Simulation summary

GGA-PBE predicts that KCuHgI4 (P222, orthorhombic) has an E_f of -0.7 eV/atom.